{"compound": "rock-salt LiCl", "space_group": "Fm-3m", "method": "rev-vdW-DF2", "K0 [GPa]": 34, "experiment": "bulk modulus 29.8 GPa (rocksalt, 293 K)"}